Q: What does RPBE give for tetragonal BaFe2PbO6 (space group P4/mmm) (-0.8% biaxial strain in the (001) plane)?
A: The calculated electronic band gap is 0.0 eV.

Task: estimate the DFT (PBEsol) result for FePO3 (space group R3m).
Answer: calculated electronic band gap 0.9 eV

Q: What does PBE+D2 give for tetragonal Sr2MnFeO6 (space group P4/mmm) (+1.6% biaxial strain in the (100) plane)?
A: The calculated electronic band gap is 0.0 eV.

Task: estimate the DFT (r2SCAN) result for trigonal ordered Hg0.25Zn0.75Se0.5Te0.5 (space group P3m1) (+3% biaxial strain in the (0001) plane) (remark: doubtful: the gap is so narrow that the bands may be crossed or inverted).
Answer: calculated electronic band gap 0.1 eV